We ran r2SCAN meta-GGA on Pb2HfZrO6 (space group I4mm) and found that its effective mass of electrons is 0.33 m_0.
We ran DFT (PBE) on PtK2C2 (space group P-3m1, No. 164) (-2% (0001) biaxial strain) and found that its relative change in the (0001) interplanar spacing is 0.130 %.
We ran DFT (PBE) on Co4HoSb12 (space group Im-3, No. 204) and found that its volume per atom is 22.9 Å^3/atom.
We ran DFT (PBE) on Pt3TiSi4 (space group Pm, No. 6) (+1.5% (001) biaxial strain) (remark: doubtful: the average over energy may be far from the value at the Fermi level itself, and can even change the other way) and found that its DOS within ~0.2 eV of EF is 0.568 states/eV per atom.
When WTaRh3Al7 (space group P312) is calculated with DFT-LDA (remark: doubtful), the DOS within ~0.4 eV of EF is 0.660 states/eV per atom.
When Ge5Si (space group P3m1, No. 156) (at 0.5 gigapascals) is calculated with GFN1-xTB (tight binding), the theoretical bandgap is 0.22 eV.
When WMoZrHf3N6 (space group R3, No. 146) (+1.2% (0001) biaxial strain) is calculated with MACE-MPA-0 (machine-learned potential), the energy relative to the unstrained structure is 3.723 meV per atom and the average in-plane normal stress (+ tensile, − compressive) is 4.218 GPa.
When Al3Tl3P3SbAs2 (space group P31m, No. 157) (at 4 gigapascals) is calculated with DFT (PBE), the theoretical minimum direct band gap is 0.293 eV.